Simulation summary

A random O atom in a-InGaZnO4 (low density, 5.24 g/cc) (no defects) was studied in r2SCAN with a full core hole (remark: such values missed their lab check; a learned potential made the glass), where its average O K-edge NEXAFS onset energy (3 sites each bonded to 1 In and 2 Ga, 0.25 Mb cross-section criterion, 1 eV broadening, aligned using the experimental ZnO peak) equals 532.32 eV, its photon energy at which the O K-edge absorption cross-section rises to 0.25 Mb (mean of the 8 sites where the absorber is bonded to 1 In, 1 Ga and 1 Zn, 1 eV broadening, calibrated on the experimental ZnO peak) equals 531.94 eV, its site-averaged O K-edge XANES centroid (32 sites, range 528–548 eV, broadening 1 eV, aligned to the experimental ZnO peak) equals 538.52 eV, its O K-edge absorption centroid (528–548 eV, 1 eV broadening, calibrated to the measured ZnO peak, minimum over 32 sites) equals 538.11 eV, its spectral centre of mass of the O K-edge absorption (528 to 548 eV, 1 eV smearing, calibrated using the measured peak of ZnO, maximum among 32 sites) equals 539.19 eV and its 1σ spread of the O K-edge absorption centroid over 32 sites equals 0.24 eV.